compound & symmetry & case & theory & remark & result \\
\hline
tetragonal strontium gallium tantalate (Sr2GaTaO6) & No. 87 & missing O atom, 4e Wyckoff site, (x, y, z) = (0, 0, 0.25) & DD-RSH-CAM & further charges may be stable & transition level ε(1-/2-) measured from the VBM 5.88 eV; transition level ε(1-/2-) measured down from the CBM 1.10 eV \\
stannite Cu2ZnSiS4 & I-42m & Fe on Zn's site & HSE06 & - & transition level ε(0/1-) measured from the VBM 2.21 eV; transition level ε(0/1-) measured down from the CBM 0.33 eV \\
monoclinic strontium zinc tungstate (Sr2ZnWO6) & No. 14 & substitutional Al on the Zn site & r²SCAN with HSE06 band edges & further charges may be stable; The perfect crystal gains by a distortion that a defect or a carrier set off in another calculation, so it is probably unstable at 0 K, and these numbers are for the undistorted form & transition level ε(1+/0) measured from the VBM 3.74 eV; transition level ε(1+/0) measured down from the CBM 0.84 eV \\
AgGa2AsSe2 & I-4m2 & As vacancy & r²SCAN+rVV10 with HSE06 band edges & further charges may be stable & transition level ε(1+/1-) measured from the VBM 0.55 eV; transition level ε(1+/1-) measured down from the CBM 0.36 eV \\